When the saddle point for cleavage of the Cd-Te bond of the Cd(OH)(H<sub>2</sub>O)<sub>2</sub>-TeH model cluster of CdTe by H2O, in aqueous solution (3 further explicit waters, in pure water, hydrolysis; at this point: Cd-Te breaks) is calculated with B3LYP-D4/C-PCM, the Cd-Te distance (bond to the leaving group) is 3.798 Å and the magnitude of the imaginary frequency is 35 cm-1.